Calculated properties

According to PBEsol, a (1 1 0)-oriented TiNiAg surface in I4mm (13.4 Å thick film) has an E_vac − E_F of 4.56 eV.
At the rSCAN level, S substituting for O (site 1 of 3) in brownmillerite Sr2In2O5 in Ima2 (1 in 20) shows a theoretical largest eigenvalue gap in the neighborhood of the Fermi level of 1.518 eV and a theoretical energy separation between the highest filled and lowest empty states of 1.518 eV.
According to HSE06, Ti₃Pt₂NiGe₃ in P3m1 has a theoretical largest eigenvalue gap in the neighborhood of the Fermi level of 1.188 eV and a theoretical energy separation between the highest filled and lowest empty states of 1.188 eV.
At the r2SCAN+D3(BJ)-ATM level, a (0 0 1)-oriented barium titanium oxide surface in C2/m (6.0 Å thick film) shows an ionization energy of 5.91 eV.
At the r2SCAN level, a (0 1 0)-oriented AgIn₂Te₃I surface in Cm (11.1 Å thick film) shows a specific surface energy of 0.33 J/m2.
According to PBEsol, ordered BeHg₀.₅Zn₀.₅S₂ in Cm has a hole effective mass (harmonic mean over directions) of 0.480 m0, a Hill shear modulus of 35.25 GPa, an E_VRH of 91.93 GPa, a Hill-averaged Poisson ratio of 0.304 and a speed of sound (longitudinal, polycrystalline) of 5.121 km s⁻¹.
According to r2SCAN, a neutral Pb vacancy in a sheet of CaPb2Br6 (27-atom cell) has an ionization energy of 7.12 eV.
According to r2SCAN+rVV10, a (112̄0)-oriented PtPd₂Ni₄ surface in R3m (6.6 Å thick film) has an E_vac − E_F of 4.61 eV.
According to LDA, a (1 0 0)-oriented TiAl₆ surface in C2/m (14.2 Å thick film) has a DOS within ~0.2 eV of E_F of 0.583 states/eV per atom.
According to PBEsol, the (010) surface of PbCd2SeTe2 in Cm (9.0 Å film) has a theoretical minimum direct energy gap of 1.513 eV.
According to PBEsol, a film with its surfaces parallel to the (101̄0) planes of Hf₂Mn₃Fe (film thickness ~12 Å, plane indexed on the ordered lattice, Ti replacing the outermost Mn atoms) has an avg. NN distance r_NN of 2.500 angstrom, a z_max − z_min of the atomic positions of 11.25 angstrom and a nearest-neighbour separation between a substitutional atom and the host film of 2.452 angstrom.
According to r2SCAN, Zn7HgSe2Te4S2 in P1 (remark: doubtful: it includes the strain energy of another functional's geometry) has an E_mix (ref. Zn₄SeTe₂S and Hg₄SeTe₂S, both Cm) of 1.008 meV atom⁻¹.